First-principles data

* hydroxylated wurtzite ZnO(0001) with a bridging OH density of 5.6 × 10¹⁴ cm⁻², O atom (in CH3O; bonded to C, and to 3 Zn of the surface) of the adsorbed product of the step OH* + MeOH → OMe* + H2O, coverage 0.92 per nm²: HSE06 ΔSCF on r2SCAN+rVV10 geometries (remark: the slab has an unscreened polarization field; the slab's own field lowers the top's lines by roughly 0.2 eV against the substrate's; the product may have lower forms) EB(O 1s) (adsorbate-free surface E_vac = 0, calibrated to one experimental line) 534.30 eV, O 1s core-level shift with respect to the substrate line 1.19 eV
* hydroxylated monoclinic ZrO2(-111) surface (4.5 bridging OH/nm²), surface O atom (bonded to 3 Zr, and to Si of the adsorbate; 1.1 Å below the adsorbate-free surface's top heavy atom) beside intact adsorbed SiH4, coverage 0.75 per nm²: r2SCAN ΔSCF on r2SCAN+rVV10 geometries (remark: its lab check passed, but had no case like this; a bond of the surface opens) EB(O 1s) (adsorbate-free surface E_vac = 0, calibrated to one experimental line) 534.94 eV, O 1s core-level shift with respect to the substrate line 0.28 eV, O 1s initial-state shift vs. the substrate line 0.01 eV, relaxation contribution to the O 1s chemical shift with respect to the substrate peak 0.27 eV
* a-SiO2 between two Ru(0001) contacts (1.1 extra O/nm²), O atom (bonded to 1 Nb at 1.98 Å and 3 Ru at 2.14 to 2.20 Å; bonded to the added Nb; 1.5 Å outside the electrode's outer plane) at Nb on Si's site (2.5 Å into the amorphous SiO2 from the electrode's outer plane) in a stack: LAK ΔSCF on r2SCAN geometries (remark: atoms' shifts narrowly missed their lab check; one small model of the interface; the oxide's binding energies are probably too high) O 1s core-electron binding energy (CEBE) from the Fermi level, with one-line calibration to experiment 530.27 eV
* hydroxyl-covered (0001) face of alpha-Al2O3 bearing 15.3 bridged OH groups per square nanometre, surface O atom (bonded to 2 Al, and to Al of the adsorbate; accepting an H bond from O; level with the adsorbate-free surface's top heavy atom) beside the adsorbed product of the step O-AlMe2* + H2O2 → O-AlMe(OMe)* + H2O (earlier: AlMe3 monomer binds at O-H and loses Me as CH4), coverage 0.73 per nm²: HSE06 ΔSCF on r2SCAN+rVV10 geometries (remark: its lab check passed, but had no case like this; the product may have lower forms) EB(O 1s) (adsorbate-free surface E_vac = 0, calibrated to one experimental line) 534.04 eV, O 1s core-level shift with respect to the substrate line -0.11 eV